When a slab cut parallel to the (100) plane of InPd7 (~8 Å thick) is calculated with HISS, the work function Φ is 5.0 eV.

We ran r²SCAN+D3(BJ) on the (100) surface of V5Pd (space group C2/m) (8.9 Å film) and found that its work function Φ is 4.0 eV.

We ran SG4 on the (101) surface plane of InPt2Sc3 (space group #123) (thickness t = 12.6 Å) and found that its work function Φ is 3.7 eV.

We ran SG4 on the (100) surface plane of AlZn2SrSi (space group #107) (thickness t = 6.4 Å) and found that its work function Φ is 3.6 eV.